First-principles data

CO2 adsorbed on Rh(111) precovered with 9.9 CO per nm² (1.01 nm² cell) was studied in rev-vdW-DF2 (remark: this method missed its lab check on clean surfaces), where its binding energy to the surface (negative if bound) equals -0.25 eV and its ΔE_ads relative to the clean surface (positive = weaker adsorption) equals -0.07 eV.

Within rev-vdW-DF2//r2SCAN+rVV10, MoF6 adsorbed on bare α-Al2O3(0001) (coverage 0.73 per nm², intact) (remark: not checked against measurements; partly dissociated, with a bond stretched by over 18%; at best metastable, as a reacted form is lower in r2SCAN+rVV10; a bond of the surface opens) is found to have a ΔE_ads (negative means binding) of -2.02 eV.

A Ga atom (neighbours O at 1.80, 1.83 and 1.90 Å; H at 1.58 Å; nearest metal In at 2.95 Å; 1.58 Å from the defect) at an O vacancy holding one H (charge +1; as H on metal; the missing O was bonded to 2 In and 1 Ga; nearest metals Ga at 1.9 Å, In at 2.1 Å, In at 2.5 Å, Ga at 3.5 Å and In at 3.5 Å) in InGaZnO4 quenched into the amorphous state at 270 K ps⁻¹ was studied in r2SCAN (remark: not checked against measurements; a learned potential made the glass; without the cell's charged background, about 0.2 eV higher per unit of positive charge; with the core hole its sign may differ), where its initial-state Ga 1s core-level binding energy shift relative to the Ga average in the defect-free film equals 0.24 eV and its Ga 1s binding energy shift in the initial-state approximation, relative to the same atom without the defect equals 0.37 eV.

Within LAK on r2SCAN geometries, a Ga atom (bonded to 4 O; to 6 O without the defect; 3.73 Å from the defect) at an O vacancy (charge +2; the missing O was bonded to 4 In; nearest metals In at 2.1 Å, In at 2.2 Å, In at 2.6 Å, In at 2.9 Å and In at 3.5 Å) in amorphous In-Ga-Zn oxide (In:Ga:Zn = 2:1:1) (remark: such values missed their lab check; a learned potential made the glass) is found to have a NQCC C_Q for Ga-71 of 14.9 MHz.

Within rev-vdW-DF2, the reaction Ru(C2H5)Cp(CO)2* + H* → RuCp(CO)2* + C2H6* on Ru(0001) is found to have a length of the breaking Ru-C bond in the transition state of 2.32 Å, a d(C–H) at the transition state for the incipient bond of 1.64 Å, an imaginary frequency of the transition state (magnitude, rigid slab) of 573 1/cm, a transition-state net Bader charge of the adsorbate of -0.72 e and a ΔZPE‡ (forward) of -0.05 eV.

Within RPBE on rescaled PBEsol geometries, the step along [011] on the (100) surface of Ir [Fm-3m] (unreconstructed, one layer high, from the vicinal (5 -1 1) surface with terraces 6.8 Å wide) (remark: the same calculation in r2SCAN+rVV10 missed its lab check) is found to have a step energy per repeat unit along the edge of 144 meV and a step formation energy β per unit length of 52.2 meV/Å.

Within PBE0-D3(BJ)/SMD//B3LYP-D4, aqueous-phase scission of the silicon–nitrogen bond in Si(OH)3-NHCH3 (a molecular model for SiCN) by the HF2⁻ ion (3 further explicit waters, etchant at 1 mol/L, associative path) (remark: this method missed its lab check; ωB97M-V's Si-N barriers are far below those from measured etch rates) is found to have a largest free energy barrier at 25 °C measured from the reactants or any preceding minimum of 33.0 kJ/mol and a log₁₀(k_TST/s⁻¹) per bond (25 °C, [etchant] = 1 M) of 7.0.

the reaction of the F⁻ anion with Ge(OGeH3)(OH)2–OGeH3 (model compound for GeO2) that cleaves the Ge–O linkage in water (3 further explicit waters, etchant at 1 mol/L, associative path) was studied in PBE0-D3(BJ)/SMD//B3LYP-D4 (remark: this method missed its lab check), where its largest free energy barrier at 25 °C measured from the reactants or any preceding minimum equals 69.9 kJ/mol and its log₁₀(k_TST/s⁻¹) per bond (25 °C, [etchant] = 1 M) equals 0.5.